- amorphous In-Ga-Zn oxide (In:Ga:Zn = 1:4:1), Ga atom (bonded to 5 O; 3.08 Å from the defect) at interstitial H (charge -1; as H on metal; nearest metals Ga at 1.6 Å, Zn at 2.7 Å, Ga at 3.1 Å, Ga at 3.2 Å and Zn at 3.3 Å): HSE06 on r2SCAN geometries (remark: such values missed their lab check; a learned potential made the glass; usually not the lowest form at this charge) C_Q(⁷¹Ga) -16.0 MHz
- a-InGaO (In:Ga = 2:1), Ga atom (bonded to 6 O; to 5 O without the defect; 2.58 Å from the defect) at two interstitial H from a split H2 (charge 0; as one H on metal and a hydroxyl; the metals nearest to either H are In at 1.8 Å, Ga at 2.6 Å, In at 2.7 Å, In at 2.7 Å and In at 2.8 Å): LAK on r2SCAN geometries (remark: such values missed their lab check; a learned potential made the glass) C_Q(⁷¹Ga) -11.4 MHz